First-principles data

Crystal; System; Functional; Remark; Result
alpha-cristobalite SiO2 (101) surface carrying 4.9 × 10¹⁴ single silanols/cm²; band of the bend of OH bonded to Hf (2 modes per cell) at the reacting site before the step Hf-O-H* + SiH3(NiPr2) → Hf-O-SiH3* + HNiPr2 (earlier: HfCl4 binds at O-H and loses Cl as HCl, then H2O replaces the grafted group's Cl with OH, releasing HCl (three times)), computational cell 1.6 nm² in area; r2SCAN+rVV10; "such values missed their lab check in r2SCAN+rVV10; less sure, as it couples to atoms that were held"; "intensity-weighted harmonic frequency ΣI_iω_i/ΣI_i 645 1/cm; harmonic freq. (deuterated, H → D) 480 1/cm"
Sc-substituted GaN in the rocksalt structure (Sc cation-site fraction 16.7%); 0 GPa, Ga40Sc8N48 quasirandom supercell, single configuration; PBEsol; the same calculation in r2SCAN+rVV10 missed its lab check; energy above the wurtzite phase 571.5 meV per formula unit
isolated Al⁰–La⁰ atom pair; lowest-energy electronic solution found, interaction potential in units of the bare nucleus–nucleus Coulomb energy; scalar-relativistic r2SCAN; not checked against measurements; "screening function χ at an internuclear separation of 0.25 Å 0.181; screening function χ at an internuclear separation of 0.3 Å 0.144; screening function χ at an internuclear separation of 0.35 Å 0.115; screening function χ at an internuclear separation of 0.4 Å 0.0919; screening function χ at an internuclear separation of 0.45 Å 0.0745; screening function χ at an internuclear separation of 0.5 Å 0.0617"
the reaction CH3CH(CH3)N* → CH3C(CH3)N* + H* on Ni(111); -; rev-vdW-DF2; this method missed its lab check; activation energy (Ea) relative to the adsorbed reactant state 0.75 eV
gas-phase bond fission of AlBr2I yielding AlBrI + Br; -; B2GP-PLYP-D3(BJ)//ωB97X-D3(BJ); not checked against measurements; bond dissociation energy at 0 K 4.10 eV
shorted metal-ferroelectric-metal structure of Pca2_1 HfO2(001) with Re(0001) as top and bottom electrodes; monodomain layer 8 cation planes thick, abrupt junctions, hcp Re strained to be commensurate with it, P taken as the difference from cubic fluorite; r2SCAN+rVV10; not checked against measurements; average out-of-plane polar off-centering of cations relative to anions in the bulk 0.29 Å
Ti-doped β-Ga2O3 (C2/m, 4.17% of Ga sites substituted, 1.6×10²¹ cm⁻³); periodically repeated neutral dopants, site with 6 O neighbors and point symmetry m, r2SCAN lattice constants of the pristine host, no SOC; TASK on r2SCAN geometries; not checked against measurements; "doping-induced valence band edge shift (aligned at the host cores) -0.018 eV; spectral weight retained by the valence band edge 99 %; Ti share of the VB edge 0.1 %; valence-band-edge spin splitting ΔEv (minority − majority) -0.007 eV; ΔEC on doping (host-core aligned) 0.131 eV; retained spectral weight at the conduction band minimum (CBM) 94 %"
conversion of adsorbed TiI4 and adsorbed AlCl3 into adsorbed AlCl3I and adsorbed TiI3 on Al-terminated Al3Ti(110); -; r2SCAN+rVV10//rev-vdW-DF2; "this method puts whole depositions too far uphill; may include the slab's own magnetism"; reaction energy at infinite separation of the adsorbed species 0.87 eV
NbSi2 (amorphous); amorphized by a melt-quench cycle; r2SCAN on PBEsol geometries; a learned potential made the glass; "Nb share of the Fermi-level PDOS (approx.) 81 %; Si share of the Fermi-level PDOS (approx.) 19 %"
gas-phase reaction Cu(hfac)(vtms) + H2 → CuH(vtms) + Hhfac; hfac: hexafluoroacetylacetonato, vtms: vinyltrimethylsilane; ωB97M(2)//PBE0-D3(BJ); not checked against measurements; reaction enthalpy change, ΔH_rxn (298 K) 176.5 kJ/mol
clean Ge(001)-2×1, strained by −3.0% in its plane; reaction SiH2Cl2(g) → SiHCl2* + H* (dissociative adsorption) at the two atoms of one dimer (bare Ge and bare Ge), 2.41 nm² cell; transition-state theory on RPBE//r2SCAN+rVV10; r2SCAN+rVV10 missed its lab check on barriers; "lg(r/s⁻¹) per free surface site, gas → TS, 1 Torr, 300 °C -6.7; lg(r/s⁻¹) per free surface site, gas → TS, 1 Torr, 400 °C -5.5; lg(r/s⁻¹) per free surface site, gas → TS, 1 Torr, 500 °C -4.5"
Al2O3(0001) (α phase, clean surface); ordered monolayer of the phosphonic acid C12H24F3O3P (R-PO(OH)2 → RPO3H* + H*, R = 12,12,12-trifluorododecyl, H* on a surface anion), areal density 3.41 nm⁻², 2-molecule supercell; BEEF-vdW on rev-vdW-DF2 geometries; "not checked against measurements; protons moved, so the layer isn't quite the equation's product; includes a rearrangement of the surface"; ΔE_rxn per molecule (vs uncoated surface + gas, negative if favourable) -4.14 eV